Computed values

crystal	case	method	remark	anharmonic wavenumber (Morse estimate) [cm-1]
β-Si₃N₄(0001) surface terminated with 6.0 NH₂ and 6.0 NH per nm²	band of the N-H stretch of hydrogen-bonded NH bonded to two Si (the higher in wavenumber of 2 such; one mode per cell) at the reacting site after the step N-H* + SiMe3Cl → N-SiMe2Cl* + CH4, 1.5 nm² surface cell	r²SCAN+rVV10	such values missed their lab check in r2SCAN+rVV10; the product may have lower forms; rough for a hydrogen-bonded group	3134
amorphous SiO2 with 4.1 OH per nm²	band of the O-H stretch of hydrogen-bonded OH bonded to Si (the lower in wavenumber of 2 such; one mode per cell) at the reacting site after the step O-H* + SiMe3Cl → O-SiMe3* + HCl, 1.5 nm² cell	r²SCAN+rVV10	such values missed their lab check in r2SCAN+rVV10; one small patch, and a learned potential made the glass; the product may have lower forms; rough for a hydrogen-bonded group	3176